{"compound": "Mg2(CO3)I2", "space_group": "P321", "method": "HSE", "calculated smallest valence-to-conduction band separation at the same k-point [eV]": 4.40}
{"compound": "NaNbO₂", "space_group": "P6₃/mmc", "method": "HSE", "calculated smallest valence-to-conduction band separation at the same k-point [eV]": 2.58}
{"compound": "Br₆Rb₂S", "space_group": "Fm-3m", "method": "r2SCAN+rVV10", "calculated smallest valence-to-conduction band separation at the same k-point [eV]": 1.85}
{"compound": "LaO₄Pa", "space_group": "P4/mmm", "method": "HSE", "calculated smallest valence-to-conduction band separation at the same k-point [eV]": 4.08, "bandgap calculated with spin–orbit coupling (SOC) [eV]": 3.85}
{"compound": "BO₄Sb", "space_group": "I-4", "method": "HSE", "calculated smallest valence-to-conduction band separation at the same k-point [eV]": 4.99}
{"compound": "BaF₆Ge", "space_group": "R-3m", "method": "HSE", "calculated smallest valence-to-conduction band separation at the same k-point [eV]": 8.56}
{"compound": "SiH2", "space_group": "Pnma", "method": "HSE", "calculated smallest valence-to-conduction band separation at the same k-point [eV]": 3.97}
{"compound": "Ruddlesden–Popper Li₂Nb₂O₇Sr", "space_group": "I4/mmm", "method": "HSE", "calculated smallest valence-to-conduction band separation at the same k-point [eV]": 3.53, "density ρ [g cm⁻³]": 4.71, "E_compound − E_competing phases [meV per atom]": 10}
{"compound": "Br₆Na₂Zr", "space_group": "P-31m", "method": "HSE", "calculated smallest valence-to-conduction band separation at the same k-point [eV]": 3.85}
{"compound": "calcite-type AlBO₃", "space_group": "R-3c", "method": "HSE", "calculated smallest valence-to-conduction band separation at the same k-point [eV]": 8.05}
{"compound": "LiO₂Tl", "space_group": "R-3m", "method": "HSE", "calculated smallest valence-to-conduction band separation at the same k-point [eV]": 2.18}
{"compound": "K₂Li₂O₇Se₂", "space_group": "P1", "method": "r²SCAN", "calculated smallest valence-to-conduction band separation at the same k-point [eV]": 4.50}
{"compound": "F₆HfTl₂", "space_group": "Fm-3m", "method": "HSE", "calculated smallest valence-to-conduction band separation at the same k-point [eV]": 6.03}
{"compound": "CaH₃K", "space_group": "Pnma", "method": "HSE", "calculated smallest valence-to-conduction band separation at the same k-point [eV]": 4.53}
{"compound": "F₉Hg₆TaTe₄", "space_group": "R3", "method": "HSE", "calculated smallest valence-to-conduction band separation at the same k-point [eV]": 3.63}
{"compound": "BaO₅Sr₄", "space_group": "I4/mmm", "method": "HSE", "calculated smallest valence-to-conduction band separation at the same k-point [eV]": 3.65}